orthorhombic MoN [No. 62], Ir impurity, rich limits from the elemental reference phases or the onset of spontaneous vacancy formation, neglecting secondary compound phases by r2SCAN meta-GGA (remark: not checked against measurements; the perfect host can distort, which makes this less sure; this route is in doubt) → activation energy for interstitial diffusion at equilibrium under Mo-rich conditions, referenced to the most stable site 7.24 eV, activation energy for interstitial diffusion at equilibrium under N-rich conditions, referenced to the most stable site 8.27 eV
cubic TaC [No. 225], substrate-free layer, 0.45 nm thick, parallel to the (100) plane, 2 atomic layers thick, [011] transport direction, T = 300 K by PBEsol + non-self-consistent spin-orbit coupling on rescaled r2SCAN geometries (remark: not checked against measurements) → Sharvin conductance per unit width 6.18 G₀/nm, ballistic Landauer conductance per cross-sectional area G/A 1.08 ×10¹⁵ S/m², Sharvin conductance per unit area relative to the bulk value 0.998, CRTA conductivity divided by the bulk value at identical τ 0.771
monoclinic ZrO2 [P21/c], Si on Zr's site next to a vacancy of O, charge +1, spin 1/2, on the O site with 3 Zr at a mean 2.09 Å, about C1 symmetry, nucleus: O with 1 Si at 1.68 Å and 2 Zr at 2.20 to 2.24 Å, 3.78 Å from the atom with the most spin by PBEsol on HSE06 geometries (remark: this charge is never the stable one) → a_iso(¹⁷O) -5.23 MHz, ¹⁷O dipolar hyperfine coupling T (A∥ = a_iso + 2T) -1.30 MHz, ¹⁷O quadrupole coupling constant -3.96 MHz, net unpaired spin inside the atomic Voronoi polyhedron 0.019 electrons
orthorhombic HfO2 [No. 29], silicon-aluminum pair (Si_Hf–Al_Hf), charge 0, spin 1/2, about C1 symmetry, nucleus: Hf with 7 O at 2.04 to 2.25 Å, 2.25 Å from the atom with the most spin by DD-PBE0 on HSE06 geometries (remark: a lower, rearranged state exists; the electron may be partly the host's own; the isotropic part lacks core polarization) → isotropic hyperfine coupling constant of ¹⁷⁷Hf -13.1 MHz, ¹⁷⁷Hf anisotropic hyperfine parameter b (A∥ = a + 2b) -0.51 MHz
SnF4(001), reaction Sn* + 4 F* + 2 SiI4(g) → Sn vacancy + SnF2I2(g) + 2 SiFI3(g) at a top Sn atom (originally bonded to 6 F), 1.65 nm² cell by ωB97M-V//r2SCAN+rVV10 (remark: r2SCAN+rVV10 missed its lab check on which materials etch) → overall energy of reaction per atom etched 1.74 eV
Zr(OH)3–OZr(OH)3 + H2O (aqueous Zr–O cleavage, ZrO2 cluster model), hydrolysis pathway, in pure water, 2 extra water molecules treated explicitly by r2SCAN-D4/SMD//B3LYP-D4 (remark: this method missed its lab check; in ωB97M-V/SMD it lies below a neighboring minimum, so is no barrier from that side; includes the metal's uptake of water; the metal may hold too few waters; forms with a further bridge, which can be much lower, were left out) → activation free energy ΔG‡ for breaking the Zr-O bond at 25 °C (referenced to infinitely separated reactants) -16.2 kJ/mol
CH3CH2O adsorbed on Ru(0001) with a precoverage of 4.9 C2H5 nm⁻², in-plane cell area 1.02 nm² by rev-vdW-DF2 (remark: the layer has a lower arrangement that the search missed; the search may have missed a lower arrangement of the layer) → net charge of the adsorbed species by Bader analysis -0.51 e, change in work function due to adsorption -0.12 eV, highest harmonic wavenumber of the adsorbate 3028 1/cm
cubic W [No. 223], Ag_i diffusion by r2SCAN meta-GGA (remark: not checked against measurements) → formation energy of the highest transition state for Ag migration, referenced to bulk Ag 10.17 eV
(2×2) reconstruction of clean InAs(111)B, reaction SiH4(g) → SiH3* + H* (dissociative adsorption) at two atoms of one trimer (bare As and bare As), A = 1.92 nm² per surface cell by RPBE//r2SCAN+rVV10 (remark: r2SCAN+rVV10 missed its lab check on barriers) → activation energy from the adsorbed state 1.69 eV, apparent activation energy (TS relative to the separated reactants) 1.88 eV, overall energy barrier (largest rise from any state to a later one) 1.88 eV
gas-phase reaction CoF2 + SiH4 → CoHF + SiH3F by CCSD(T)//PBE0-D3(BJ) (remark: not checked against measurements; the program warned about an electronic state; oxidative addition wasn't searched) → single-step enthalpy of the transition state relative to separated reactants at 298 K 16.8 kJ/mol
hydroxylated (101) face of α-cristobalite SiO2 with 4.9 OH nm⁻² present as single silanols, band of the O-H stretch of hydrogen-bonded OH bonded to Si (the lower in wavenumber of 2 such; one mode per cell) at the reacting site after the step Hf-O-H* + AlMe3 → Hf-O-AlMe2* + CH4 (earlier: HfCl4 binds at O-H and loses Cl as HCl, then H2O replaces the grafted group's Cl with OH, releasing HCl (three times)), in-plane cell area of 1.6 nm² by r2SCAN+rVV10 (remark: not checked against measurements; the product may have lower forms) → absolute IR intensity A per cell (E-field perpendicular to the surface) 390 km/mol
Pca2₁ HfO2 with 12.5% Gd on cation sites and 6.25% F on anion sites, zero stress, single Hf28Gd4O60F4 SQS cell, homogeneous polarization switching with polar and spacer layers interchanged by DFT (PBEsol) (remark: not checked against measurements) → energy of the switched state relative to the initial state, with the dopant sites unchanged 71.5 meV per formula unit, P_s along c (ΔP/2) 49.0 μC/cm²
second transition state for cleavage of the Si-N bond in the silicon nitride cluster model Si(OH)3-NH2 by aqueous OH⁻, 2 further explicit waters, etchant at 1 mol/L, associative path; at this point: H transfer by ωB97M-V/SMD//B3LYP-D4 → Si–N(leaving group) Wiberg bond index 0.54, intrinsic atomic orbital partial charge on the central silicon atom 1.84 e, leaving N atom charge (IAO) -0.90 e
reaction SiH2Cl2* → SiH2Cl* + Cl* on Co/Si-terminated CoSi(100) precovered with 1.9 (EtCp) per nm², in-plane cell area 1.56 nm² by rev-vdW-DF2 (remark: the barrier may be too high, as the path starts above the reactants' lowest state) → length of the breaking Si-Cl bond in the transition state 2.80 angstrom, abs(ν_imag) at the TS, rigid slab 24 1/cm, q_ads(TS), net Bader charge -0.54 e, ΔE_ZPE‡ for the forward reaction -0.02 eV
bare Ta(110), C atom (in C5MoO5; bonded to O and Mo, and to 3 Ta of the surface; one of 3 alike) of the adsorbed product of the step Mo(CO)6 → Mo(CO)5* + CO*, coverage 0.81 per nm² by r2SCAN ΔSCF on r2SCAN+rVV10 geometries (remark: its lab check passed, but had no case like this; the product may have lower forms) → C 1s binding energy (referenced to the Fermi level, calibrated to one measured line) 284.33 eV
zircon (ZrSiO4), manganese at an interstitial site, best-case growth conditions for incorporation, μ_Mn = -0.03 eV with the elemental standard state as zero by r2SCAN with HSE06 band edges (remark: a lower state may be missing; not checked against measurements) → formation energy ΔE_f with the Fermi level at the center of the bandgap 2.03 eV
Al(CH3CH(CH2)CH3)2(Me-amd) adsorbed on Al/Cu-terminated θ-CuAl2(101), Me-amd: N,N'-dimethylacetamidinate by detailed balance with unit sticking on optB88-vdW//rev-vdW-DF2 (remark: the same calculation in rev-vdW-DF2 missed its lab check on binding energies) → log10 of the desorption rate constant in s⁻¹ at 200 °C 2.3, log10 of the desorption rate constant in s⁻¹ at 300 °C 5.4, log10 of the desorption rate constant in s⁻¹ at 400 °C 7.5
amorphous In-Zn oxide (In:Zn = 5:1), mean spectrum of 8 random O atoms, defect-free, quenched sample 3, 1 eV broadening, energy scale calibrated to ZnO's measured peak by LAK with a full core hole on r2SCAN geometries (remark: not checked against measurements; a learned potential made the glass) → O K-edge XANES peak height (absolute cross section, peak 1 of 2) 0.90 Mb, cross section at the 2nd of 2 maxima in the O K-edge NEXAFS 0.68 Mb
Au adatom on Mo(100) by DFT (PBEsol) (remark: the same calculation in r2SCAN+rVV10 missed its lab check on metal adatoms) → adatom adsorption energy, E_ads = E(slab+atom) − E(slab) − E(atom) -4.444 eV
Ga replacing Si near the interface of SiO2 on the polar Al0.25Ga0.75N surfaces, 1.2 Å into the amorphous SiO2 from interface 2, the N face, (000-1), of Al0.25Ga0.75N against SiO2, at a site bonded to 1 N + 3 O, Fermi level at the VBM of Al0.25Ga0.75N, against α-Ga and Si by HISS (remark: one site in one model; a hybrid's energy for a metal is a doubtful reference; not checked against measurements) → formation energy of the 0 charge state 4.15 eV, formation energy of the -1 charge state 5.23 eV
an intermediate of the gas-phase reaction Ru(EtCp)(dmpd) + Si(NH2)4 → Ru(EtCp)(NH2) + Si(NH2)3(CH(C(CH2)(CH3))2), singlet, with both the old and the new bonds; second reactant: a molecular model of an amino group; surface modeled: silicon nitride; dmpd: 2,4-dimethylpentadienyl by ωB97X-D3(BJ) → Ru-C bond length (bond that breaks during the reaction) 2.13 angstrom, MBO(Ru–C) for the bond broken during the reaction 1.35, Si-N bond length (bond that breaks during the reaction) 2.00 angstrom, MBO(Si–N) for the bond broken during the reaction 0.68, Ru–N distance (bond formed in the reaction) 2.09 angstrom, ruthenium-nitrogen bond order from Mayer analysis for the bond that the reaction forms 0.59
hexagonal BN, hydrogen-oxygen pair (H_i–O_N), at the measured lattice, charge +1, spin 1/2, about Cs symmetry, nucleus: N with 3 B at 1.44 to 1.46 Å, 2.16 Å from the atom with the most spin, mean of 2 alike by DD-PBE0 on HSE06 geometries → ¹⁴N isotropic hyperfine coupling constant 12.5 MHz, axial part b of the ¹⁴N hyperfine interaction (A∥ = a_iso + 2b) 7.75 MHz, ¹⁴N quadrupole coupling constant e²qQ/h 0.74 MHz, net unpaired spin inside the atomic Voronoi polyhedron 0.138 electrons
Si(100)-2×1 with the dangling bond of every dimer atom saturated by one F, etch step (*Si)2(*SiF)SnF + HF(g) → (*Si)2SnF2 + *SiHF (HF breaking the Sn-Si dimer bond; Sn in place of the reacting Si atom), simulation cell of 1.18 nm² by RPBE//r2SCAN+rVV10 (remark: not checked against measurements) → adsorption energy E_ads before reaction (negative = exothermic) -0.19 eV
non-crystalline SiC hydrogenated to 42 at.% H (cell formula Si40C44H60), reaction Si-CH3 + CH3OH → Si-OCH3 + CH4 of one molecule with one Si-CH3 bond, one 1.87 Å Si–C bond chosen for a low transition state, attacked Si bonded to 1 H and 3 C, leaving C bonded to 3 H and 1 Si at 107°, 112° and 114° to the bond by r2SCAN+rVV10 (remark: not checked against measurements; the glass is a bond-switching model) → ΔE(free molecule + empty glass → pre-reaction complex) -0.13 eV
ZrO2 (polar orthorhombic, No. 29) doped with Sr and Mo on 3.12% and 3.12% of the cation sites respectively, zero stress, single Zr30SrMoO64 SQS cell, homogeneous polarization switching with polar and spacer layers interchanged by r2SCAN meta-GGA (remark: the same calculation in r2SCAN+rVV10 missed its lab check; real films switch at far lower fields) → forward intrinsic coercive field (maximum-slope estimate from the switching path) 6.4 MV/cm, intrinsic coercive field from the maximum slope of the switching path, backward 6.1 MV/cm
amorphous In-Ga-Zn-O (In:Ga:Zn = 1:1:4), H atom (neighbours Zn at 1.78 Å (which has 4 O), In at 1.92 Å (4 O), Zn at 2.00 Å (3 O); nearest O at 2.51 and 2.66 Å) at an O vacancy holding two H (charge +2; as one H on metal and a hydroxyl; the missing O was bonded to 2 In and 2 Zn; nearest metals In at 1.9 Å, Zn at 2.1 Å, Zn at 2.2 Å, Ga at 3.1 Å and In at 3.2 Å) by r2SCAN meta-GGA (remark: such values missed their lab check, which had only other elements; a learned potential made the glass; the sign means little, as η is near 1) → ²H NMR quadrupolar coupling parameter C_Q 0.040 MHz, quadrupole asymmetry parameter η 0.96
ordered Hf0.5Zr0.5O2 [No. 65], strontium-for-hafnium substitution by HSE06 hybrid DFT → nearest-neighbor Sr-O distance (charge state +1) 2.25 angstrom, distance of the Sr atom from the lattice site, charge +1 0.46 angstrom, nearest-neighbor Sr-O distance (charge state -2) 2.29 angstrom, distance of the Sr atom from the lattice site, charge -2 0.01 angstrom
carbon on the oxygen site with added fluorine near the interface of a-HfO2 on a-InGaZnO4, depth in a-InGaZnO4 = 0.9 Å, relative to interface 1 by HSE06 hybrid DFT (remark: one site in one model) → integrated spin density in charge state +5 0.00 Bohr magnetons
wurtzite GaN [No. 186], manganese-for-gallium substitution, charge state +2, 2 unpaired electrons, free-carrier scattering neglected, defect concentration 1 × 10²⁰ cm⁻³ by PBEsol (partly with r2SCAN force constants) + T-matrix and Boltzmann transport (remark: the same calculation in r2SCAN missed its lab check on dopants that give free carriers; the defect's scattering is probably a little low; leaves out scattering by the defect's spin or reorientation; the change in the bonds probably reaches beyond the atoms calculated; from a small supercell, whose images affect the defect strongly) → phonon thermal conductivity normal to the c-axis at room temperature 149 W/(m·K), κ_L ∥ c at room temperature 142 W/(m·K)
gas-phase protolysis Ir(acac)(cod) + HN(CH3)2 → Ir(N(CH3)2)(cod) + Hacac, Hacac: acetylacetone (enol), acac: acetylacetonate, cod: 1,5-cyclooctadiene by collision-limit rate theory on PBE0-D3(BJ)//ωB97X-D3(BJ) (remark: the same calculation in ωB97M-V missed its lab check on rates; no saddle was found, and the real rate may be far lower) → log10 of the upper-bound bimolecular rate constant in cm³/(molecule·s) at 100 °C (high-pressure limit) -29.5, log10 of the upper-bound bimolecular rate constant in cm³/(molecule·s) at 200 °C (high-pressure limit) -25.0, log10 of the upper-bound bimolecular rate constant in cm³/(molecule·s) at 300 °C (high-pressure limit) -22.0, log10 of the upper-bound bimolecular rate constant in cm³/(molecule·s) at 400 °C (high-pressure limit) -19.9
amorphous In-Ga-Zn oxide (In:Ga:Zn = 2:3:1), Ga atom (bonded to 5 O; 2.88 Å from the defect) at an O vacancy holding two H (charge +2; as one H on metal and a hydroxyl; the missing O was bonded to 1 In and 2 Ga; nearest metals Ga at 1.8 Å, In at 2.2 Å, Ga at 2.5 Å, Ga at 3.4 Å and Ga at 3.8 Å) by r2SCAN meta-GGA (remark: not checked against measurements; a learned potential made the glass; without the cell's charged background, about 0.2 eV higher per unit of positive charge; with the core hole its sign may differ) → initial-state Ga 1s core-level shift (CLS) from the mean Ga binding energy in the defect-free film 0.09 eV, defect-induced initial-state shift in the Ga 1s binding energy of the same atom 0.20 eV
aqueous oxidation of the Si-P bond of Si(OH)3-PH2 (a cluster model of phosphorus-doped silicon) by peracetic acid, explicit solvation by 3 extra H2O, etchant conc. 1 M, nonconcerted oxidation, alternate mechanism to the lowest found by PBE0-D3(BJ)/SMD//B3LYP-D4 (remark: this method missed its lab check) → free energy of activation ΔG_act (25 °C, max. rise from reactants or any prior minimum) 69.7 kJ/mol